{"compound": "α-quartz SiO₂", "space_group": "P3₂21", "system": "silicon-site iron (FeSi), charge +1, spin 3/2, about C2 symmetry, nucleus: O with 1 Fe at 1.69 Å and 1 Si at 1.69 Å, 1.69 Å from the atom with the most spin, mean of 2 alike", "method": "DD-PBE0 on HSE06 geometries", "isotropic ¹⁷O hyperfine coupling a [MHz]": -19.2, "axial ¹⁷O hyperfine coupling b (A∥ = a + 2b) [MHz]": 18.5, "quadrupole coupling eQVzz/h of ¹⁷O [MHz]": -10.2, "net spin on the atom (in its Voronoi cell) [electrons]": -0.181}
{"compound": "monoclinic HfO₂", "system": "carbon-carbon pair (CO–CO), charge +1, spin 1/2, on the O site with 3 Hf at a mean 2.08 Å and the O site with 3 Hf at a mean 2.08 Å, about C1 symmetry, nucleus: O with 4 Hf at 2.10 to 2.29 Å, 3.63 Å from the atom with the most spin", "method": "HSE06 hybrid DFT", "isotropic ¹⁷O hyperfine coupling a [MHz]": -4.88, "axial ¹⁷O hyperfine coupling b (A∥ = a + 2b) [MHz]": -1.87, "quadrupole coupling eQVzz/h of ¹⁷O [MHz]": 0.74, "field-gradient asymmetry η": 0.67, "net spin on the atom (in its Voronoi cell) [electrons]": 0.016, "net s spin on the atom (in its PAW sphere) [electrons]": 0.001}